Computed values

Q: What does r²SCAN with spin–orbit coupling give for ordered SrSe₀.₅S₀.₅ [P4/nmm, no. 129]?
A: The r2SCAN gap with the coupling is 2.56 eV.